DFT results

Crystal, System, Functional, Remark, Result
Al(CH3)2* fragmentation step giving Al(CH3)* + CH3* on an Mo(321) slab, -, r2SCAN+rVV10//rev-vdW-DF2, the same calculation in rev-vdW-DF2 missed its lab check, activation energy from the adsorbed reactant 0.06 eV
a free-standing (111) film of 5 cation layers cut from polar orthorhombic (Pca21) Hf0.5Zr0.5O2, "polar axis c, Hf and Zr in alternate planes, with 1 × (F⁻ added on the positive face and O replaced by F on the negative face) per 45 Å² cell", r2SCAN+rVV10, not checked against measurements, "σ_surf along the 7.14 Å cell vector (tension-positive convention) 4.58 N/m; τ_⊥ (surface stress normal to the 7.14 Å cell edge, tension positive) 3.17 N/m; surface shear stress magnitude along the 7.14 Å cell vector 0.17 N/m"
dissociative electron attachment to gas-phase SeO2Cl yielding Cl⁻ and SeO2, -, r2SCAN-D4//ωB97X-D3(BJ), not checked against measurements, thermodynamic threshold energy at 0 K -2.63 eV
gas-phase reaction TeCl(OMe) → TeCl + OMe, -, ωB97M-V//PBE0-D3(BJ), not checked against measurements; spin-orbit coupling is treated only roughly, "bond dissociation enthalpy (BDE) at 298 K 209.8 kJ/mol; ΔG (298 K, 1 bar) 167 kJ/mol; ΔG (500 K, 1 bar) 137 kJ/mol; ΔG (700 K, 1 bar) 108 kJ/mol"